{"compound": "NiAlNO", "space_group": "P4/nmm", "system": "(101)-oriented surface, thickness t = 6.3 Å", "method": "HSE06", "remark": "doubtful: it includes the strain energy of another functional's geometry", "surface energy [J/m2]": 0.82}
{"compound": "GeHfO3", "space_group": "R3m", "system": "(11-20)-oriented surface, thickness t = 5.8 Å", "method": "r2SCAN+D3(BJ)", "surface energy [J/m2]": 0.89}